At the r2SCAN with semicore states level, an In atom (bonded to 6 O at 2.13 to 2.33 Å) in amorphous InGaZnO₄ generated with a cooling rate of 270 K/ps (melt-quench model no. 7, without defects) (remark: such values missed their lab check, which had only other elements; a learned potential made the glass) shows an indium-115 quadrupolar coupling C_Q of -202 MHz.